Computed values

| crystal | case | functional | B–Si separation averaged over 3 neighbours of the defect's boron atom (64-site supercell, single-k-point sampling) [Å] |
|---|---|---|---|
| Si | complex of B on a lattice site and Pt on a lattice site, Cs configuration, almost trigonal C3v, q = 0 | HSE06 at r2SCAN's lattice | 2.089 |